First-principles data

PET-OMat-S (machine-learned potential) predicts that Sn substituting for P (next to 3 Al and 1 In) in InAl3P2As2 (Pm) (under +2.4% of biaxial strain in the (001) plane ({0001} on the underlying hexagonal axes), 1 in 8) has an energy of substitution of 1.87 eV.
DFT (PBE) predicts that indium replacing gold in AuGeSc (P63mc) (1 out of 12) has an energy of substitution of 2.09 eV.